* gas-phase reaction Mo(EtCp)(CO)2(NO) → Mo(EtCp)(CO)2 + NO: r2SCAN-D4//PBE0-D3(BJ) (remark: not checked against measurements; a ground state's spin is unsure) BDE at 298 K 369.3 kJ mol⁻¹
* formation of Rh(CO)2 and HCl from RhCl(CO)2 and a free H atom via gas-phase abstraction: r2SCAN-D4//ωB97X-D3(BJ) (remark: the same calculation in ωB97M-V missed its lab check on transition metals' reaction enthalpies) Δ_rH(298 K) -29.4 kJ mol⁻¹